Sn2Ge3SeTe4 in Imm2 by evGW0@r²SCAN (remark: doubtful: the gap is so narrow that the bands may be crossed or inverted) -> theoretical minimum direct band gap 0.363 eV